Within LDA, Ba3PbSbSe2Br [Immm] (remark: doubtful: it includes the strain energy of another functional's geometry) is found to have an energy relative to the composition-weighted average of Ba4SbSe2Br and Pb4SbSe2Br in their I4/mmm forms of 10.92 meV atom⁻¹.